First-principles data

Compound	Space group	System	Functional	Remark	Result
ordered In0.25Ga0.75P0.5Sb0.5	Pm	uniaxial strain ∥ [100]: -4.5%	PBEsol+D3(BJ)	-	N(E) within ~0.2 eV of E_F 0.069 states/eV per atom
NaCu3O2	P-3m1	-	MACE-MPA-0 (machine-learned potential)	without LO-TO splitting	maximum zone-center phonon frequency (no LO-TO splitting) 574 cm-1
yttrium pyrogermanate	C2/m	+1% biaxial strain parallel to (001)	DFT-r2SCAN	-	energy relative to the unstrained structure 1.571 meV per atom; average in-plane stress (σ_xx + σ_yy)/2 (tensile > 0) 1.779 GPa
Cu2HgPbSe4	I-42m	-	DFT-r2SCAN	without LO-TO splitting	maximum zone-center phonon frequency (no LO-TO splitting) 189 cm-1